Calculated properties

Compound & Space group & System & Functional & Remark & Result \\
\hline
amorphous In-Ga-Zn oxide (In:Ga:Zn = 1:1:4) & - & In atom (neighbours O at 2.01, 2.08, 2.10 and 2.24 Å; nearest metal Zn at 3.12 Å; 2.66 Å from the defect) at an O vacancy (charge +2; the missing O was bonded to 1 In, 1 Ga and 2 Zn; nearest metals Ga at 2.0 Å, Zn at 2.1 Å, Zn at 2.6 Å, In at 2.7 Å and Zn at 3.2 Å) & r²SCAN & such values missed their lab check, which had only other elements; a learned potential made the glass; includes a lasting rearrangement of the glass; the sign means little, as η is near 1 & ¹¹⁵In NQCC (C_Q) -330 MHz; quadrupolar asymmetry 0.97 \\
one N atom replacing one O atom in amorphous In-Ga oxide (In:Ga atomic ratio 1:2) & - & O site, host d(O–Ga) = 1.88, 1.94, 2.03, 2.07 Å, EF = E_CBM, μ = ½E(N₂) and ½E(O₂) & DD-PBE0 & a learned potential made the glass; not checked against measurements, and a related check on crystals missed; one site in one model & formation energy of the defect in the +1 charge state 6.51 eV; formation energy of the defect in the -1 charge state 3.54 eV \\
bare Ru(0001) & - & reaction RuCpEt(CO)2 → Ru(C5H5)Et(CO)* + CO* (RuCpEt(CO)2 = dicarbonyl(cyclopentadienyl)(ethyl)ruthenium) at a full inhibitor layer of (dimethylamino)trimethylsilane (bound by SiMe3(NMe2) → SiC5H14N* + ½ H2; 1.9 per nm²), 1.57 nm² cell & rev-vdW-DF2//r²SCAN+rVV10 & not checked against measurements; the inhibitors move aside, over an unknown barrier; the top may be a constrained point on the way into the layer & apparent activation energy relative to the separated reactants 0.06 eV; inhibitor-induced shift in transition-state energy (inhibited minus uninhibited surface, each at its best site) 2.71 eV \\
gaseous InBr3(py) & - & name: tribromo(pyridine)indium & ωB97M-V//ωB97X-D3(BJ) & - & C 2p contribution to the orbital occupied by the extra electron at the optimized anion geometry 73 %; N 2p contribution to the orbital occupied by the extra electron at the optimized anion geometry 23 %; root-mean-square radius of the excess electron's orbital at the optimized anion geometry 2.0 angstrom \\
one F atom replacing one O atom in amorphous In-Zn oxide (In:Zn atomic ratio 1:1) & - & at an O site originally bonded to Zn at 1.96 Å, In at 2.09 Å, In at 2.14 Å, Zn at 2.22 Å, Fermi level at the conduction band minimum, against ½F2 and ½O2 & DD-PBE0 & a learned potential made the glass; not checked against measurements; one site in one model; includes a lasting rearrangement of the glass & formation energy of the defect in the -1 charge state 0.68 eV \\
the gas-phase reaction GeH3(NCO) → GeH2 + HNCO & - & - & transition-state theory on CCSD(T)//PBE0-D3(BJ) & not checked against measurements & log10 k∞ (s⁻¹) at 200 °C -14.6; log10 k∞ (s⁻¹) at 300 °C -9.7; log10 k∞ (s⁻¹) at 400 °C -6.2 \\
bare non-crystalline Al₂O₃ & - & F atom (bonded to H, and to Al of the surface; donating an H bond to O) of intact adsorbed HF, areal coverage of 0.90 per square nanometer & HSE06 ΔSCF on r²SCAN+rVV10 geometries & not checked against measurements; one small patch, and a learned potential made the glass; at best metastable, as a reacted form is lower & ΔBE(F 1s) vs. F bonded to H in HF(g) -1.81 eV \\
F-43m SiGe host with phosphorus incorporated at 3.12% of the germanium lattice positions (7.3×10²⁰ cm⁻³) & - & atomically ordered alloy, neutral dopants on a regular lattice, r2SCAN cell of the dopant-free crystal, SOC off & LAK on r²SCAN geometries & not checked against measurements & dopant-induced VB edge shift (host-core reference) -0.062 eV; spectral weight retained by the valence band edge 98 %; P share of the VB edge 1.1 %; energy shift of the bottom of the conduction band on doping, with the cores of the host atoms lined up -0.075 eV; band-unfolding weight of the CBM state 96 %; P-projected weight of the conduction-band edge 4.5 % \\
O-deficient orthorhombic Pca2_1 Hf₀.₂₅Zr₀.₇₅O₂ with uncompensated vacancies on 1.56% of the O sites & - & at zero stress, single quasirandom Zr₂₄Hf₈O₆₃ supercell without domain walls, tensor axes: 1 long axis, 3 along P (P = 0 in fluorite) & r²SCAN+rVV10 & - & clamped-ion piezoelectric stress constant e33 0.65 C/m2; ionic contribution to the piezoelectric coefficient e33 -2.44 C/m2; C33 at fixed internal atomic coordinates 421 GPa \\
SiCl2 adsorbed on Si-terminated tetragonal MoSi2(112) precovered with 3.2 CH per nm² & - & in-plane cell area 1.24 nm² & r²SCAN+rVV10//rev-vdW-DF2 & the same calculation in rev-vdW-DF2 missed its lab check on clean surfaces; the surface itself rearranges & binding energy to the surface (negative if bound) -2.71 eV; change in adsorption energy relative to the clean surface (positive = weaker binding) -0.20 eV \\
fluorine-terminated m-HfO₂(-111) with a F surface density of 18.3 nm⁻² & - & ligand transfer F* + AlCl(CH3)2 → Cl* + AlF(CH3)2, which hands Cl to a top Hf atom (originally bonded to 5 F and 3 O), surface area of 1.31 nm² per cell & transition-state theory on rev-vdW-DF2//r²SCAN+rVV10 & r2SCAN+rVV10 missed its lab check on barriers; a lower path may exist; the products lie above the transition state; the starting site has a lower form; the surface is metastable, as it has a lower form & log10 r (r in s⁻¹ per free site) from the gas phase at 1 Torr, 150 °C 3.0; log10 r (r in s⁻¹ per free site) from the gas phase at 1 Torr, 250 °C 2.2; log10 r (r in s⁻¹ per free site) from the gas phase at 1 Torr, 350 °C 1.8; log10 k_ads→TS (s⁻¹) at 150 °C, adsorbed state as reactant 3.5; log10 k_ads→TS (s⁻¹) at 250 °C, adsorbed state as reactant 5.2; log10 k_ads→TS (s⁻¹) at 350 °C, adsorbed state as reactant 6.3 \\
gaseous ZrBr4 & - & name: zirconium tetrabromide & ωB97M-V//ωB97X-D3(BJ) & - & IE_v 10.86 eV \\
gas-phase reaction Co(CO)2(NO)(PEt3) → Co(CO)2(NO) + PEt3 & - & - & ωB97M-V//PBE0-D3(BJ) & this method missed its lab check; the functionals disagree widely; spin-contaminated & BDE at 298 K 162.7 kJ mol⁻¹; free energy change ΔG for the reaction at 298 K, 1 bar 106 kJ mol⁻¹; free energy change ΔG for the reaction at 500 K, 1 bar 64 kJ mol⁻¹; free energy change ΔG for the reaction at 700 K, 1 bar 23 kJ mol⁻¹ \\
the transition state of the gas-phase ligand exchange PtCl2(CO)2 + BH3 → PtHCl(CO)2 + BH2Cl & - & singlet path & ωB97X-D3(BJ) & - & B···Cl separation in the nascent bond 2.00 angstrom; forming-bond B-Cl Mayer BO 0.68 \\
amorphous SiO2 with 4.1 OH per nm² & - & band of the O-H stretch of weakly hydrogen-bonded OH bonded to Si (one mode per cell) at the reacting site before the step O-H* + O-Hf(NEtMe)3* → (O)2Hf(NEtMe)2* + HNEtMe (earlier: Hf(NEtMe)4 binds at O-H and loses NEtMe as HNEtMe), 1.5 nm² cell & PBEsol & such values missed their lab check in r2SCAN+rVV10; one small patch, and a learned potential made the glass & ω_harm 3605 cm⁻¹ \\
a-InGaZnO₄ (cooling rate 270 K/ps) & - & O atom (bonded to 2 In and 2 Ga; 2.64 Å from the defect) at an O vacancy (charge 0; the missing O was bonded to 2 In and 1 Ga; nearest metals In at 1.7 Å, In at 2.1 Å, Ga at 2.4 Å, Ga at 3.1 Å and Ga at 3.4 Å) & r²SCAN & such values missed their lab check; a learned potential made the glass; the structure isn't a minimum in HSE06 & C_Q(¹⁷O) -2.52 MHz; quadrupolar asymmetry 0.81 \\
C-type Sc₂O₃ & - & point defect Cuᵢ & r²SCAN with HSE06 band edges & a lower state may be missing; such peaks were too low in GaN & PL band maximum ħω_max for radiative capture of a CBM electron in charge state +2 2.85 eV \\
bare Mo(110) slab & - & inhibitor layer of (dimethylamino)trimethylsilane (bound by SiMe3(NMe2) → SiC5H14N* + ½ H2), A = 1.54 nm² per cell & r²SCAN+rVV10 & this method missed its lab check on layers' densities and losses & number of molecules per unit area at saturation (until sites run out or further molecules gain over 1.1 eV less than the first) 2.0 molecules per nm² \\
the reaction Al(CH3)3Cl* + RuCl(CO)3* → Ru(CH3)Cl(CO)3* + Al(CH3)2Cl* on Al-terminated RuAl(100) & - & - & harmonic transition-state theory on optB88-vdW//rev-vdW-DF2 & the same calculation in rev-vdW-DF2 missed its lab check on barriers; an adsorbate has partly split & log10 of the forward rate constant in site⁻¹ s⁻¹ at 200 °C and unit coverages 0.8; log10 of the forward rate constant in site⁻¹ s⁻¹ at 300 °C and unit coverages 3.0; log10 of the forward rate constant in site⁻¹ s⁻¹ at 400 °C and unit coverages 4.6 \\
rutile-phase TiO₂ containing 1 Al and 1 Sb in place of Ti atoms per 16 formula units & - & lowest arrangement found, stress-free, space group Fmm2, the ideal rutile cell's axes a ≤ b & LDA & not checked against measurements; undoped rutile TiO2 comes out much too soft; includes local shifts around the defects & avg. Ti polar shift ∥ a 0.000 angstrom; average polar shift of Ti in the b direction 0.000 angstrom; site-averaged Ti polar displacement δc 0.008 angstrom \\
Sb replacing Si at the coincidence heterointerface of the tetragonal polymorph of WSi₂, (110) face, and the Ti-terminated (111) face of TiN & - & area per solute 0.71 nm², supercell with 4:9 surface cells, rotation angle 0.2°, in-plane strains in TiN of 1.2% and 0.4% & PBEsol & the same calculation in r2SCAN missed its lab check; an idealized interface, with no sites tried inside the TiN; the conductor would break within itself first & change in ideal work of separation per segregant atom, Rice-Wang thermodynamic model, segregant on the TiN fracture surface (negative if embrittling) -2.10 eV \\
3C-SiC & - & V_C-V_Si associate, 3C polytype, charge -1, spin 1/2, about Cs symmetry, nucleus: C with 3 Si at 1.79 to 1.80 Å, 3.3 Å from the atom with the most spin, mean of 2 alike & r²SCAN on HSE06 geometries & - & spin density integrated over the atom's Voronoi cell 0.090 electrons \\
a-InGaZnO (In:Ga:Zn = 2:3:1) & - & O atom (bonded to 1 In and 2 Ga at 1.84 to 2.18 Å) (the higher in coupling of 2 such), sample 2, generated by quenching, no defect introduced & r²SCAN & such values missed their lab check; a learned potential made the glass & C_Q(¹⁷O) 5.24 MHz; quadrupolar asymmetry 0.64 \\
bare Cu(111) slab & - & reaction phenol → OPh* + H* (by O-H scission), A = 0.88 nm² per cell & RPBE//r²SCAN+rVV10 & not checked against measurements & reaction energy before product desorption, relative to the separated reactants 1.27 eV \\
amorphous Ga-Zn oxide (Ga:Zn = 1:1) & - & O atom (bonded to 1 Ga and 2 Zn; 2.78 Å from the defect) at an O vacancy (charge +2; the missing O was bonded to 1 Ga and 3 Zn; nearest metals Ga at 2.5 Å, Zn at 2.6 Å, Zn at 2.7 Å, Zn at 2.8 Å and Ga at 3.6 Å) & r²SCAN & such values missed their lab check; a learned potential made the glass; includes a lasting rearrangement of the glass; the sign means little, as η is near 1 & C_Q(¹⁷O) -5.12 MHz; quadrupolar asymmetry 0.98 \\
bixbyite In2O3 & Ia-3 & P on O's site, charge +1, P relaxed off the site, no free-carrier scattering, 1e20 defects/cm³ & PBEsol (partly with r²SCAN force constants) + T-matrix and Boltzmann transport & the same calculation in r2SCAN missed its lab check on dopants that give free carriers; the defect's scattering is probably a little low & lattice thermal conductivity κL at 200 K 14.1 W/mK; lattice thermal conductivity κL at 400 K 7.39 W/mK; lattice thermal conductivity κL at 600 K 5.26 W/mK \\
H₂SO₄-aided reaction of Si(OH)₃-N(SiH₃)₂ (SiN cluster model) with liquid water to break the Si-N bond & - & extra explicit H2O: 3, etchant: 1 mol/L, preassociated, mechanism: associative & ωB97M-V/SMD//B3LYP-D4 & this method missed its lab check & G_rel of the reactant complex (RC) at 25 °C, with the infinitely separated reactants set to zero 15.1 kJ mol⁻¹; ΔG_TS1 relative to the sum of the isolated reactants (Si–O bond making, T = 25 °C) 48.3 kJ mol⁻¹; Gibbs energy change from the separated reactants to the first intermediate (adduct) at 25 °C 36.2 kJ mol⁻¹; ΔG‡(TS2, H transfer) measured from the separated reactants at 25 °C 48.0 kJ mol⁻¹; relative free energy at 25 °C of the adduct formed as the second intermediate, with the sum of the isolated reactants set to zero 46.7 kJ mol⁻¹; relative Gibbs energy of TS3 (Si-N scission, 25 °C, separated reactants = 0) 47.2 kJ mol⁻¹ \\
Al(C₂H₅)Cl(ads) → Al(C₂H₅)(ads) + Cl(ads) on Al₃Sc(111) with mixed Al/Sc termination & - & - & rev-vdW-DF2 & this method missed its lab check & forward barrier Ea,fwd, referenced to the adsorbed reactant 0.21 eV \\
gas-phase fragmentation reaction [Rh(CO)(NH₃)]⁺ → [NH₃]⁺ + Rh(CO) & - & - & ωB97M-V//ωB97X-D3(BJ) & not checked against measurements; a ground state's spin is unsure & fragmentation energy at 0 K 4.60 eV \\
a-InGaZnO (In:Ga:Zn = 4:2:3) & - & O atom (bonded to 4 In at 2.17 to 2.24 Å), sample 2, generated by quenching, no defect introduced & r²SCAN with semicore states & such values missed their lab check; a learned potential made the glass & C_Q(¹⁷O) -2.08 MHz \\
A-type La₂O₃ & - & V_O-V_O associate, charge -2, spin 1, on the O site with 6 La at a mean 2.73 Å and the O site with 4 La at a mean 2.39 Å, about Cs symmetry, nucleus: La with 5 O at 2.35 to 2.88 Å, 3.81 Å from the atom with the most spin, mean of 2 alike & PBEsol on HSE06 geometries & - & spin density integrated over the atom's Voronoi cell 0.165 electrons \\
Ni₂Al₃ & P-3m1 & one H atom captured by the Al monovacancy, minimum-energy V_Al site, H neighbors: 1 Ni & RPBE on rescaled r²SCAN geometries & not checked against measurements; includes the vacancy's move to another kind of site & Eb of interstitial H to the vacancy (no ZPE, Eb > 0 for attraction) 0.65 eV; trapping energy of interstitial hydrogen at the vacancy (positive if trapping is favourable, including r2SCAN zero-point energy) 0.69 eV \\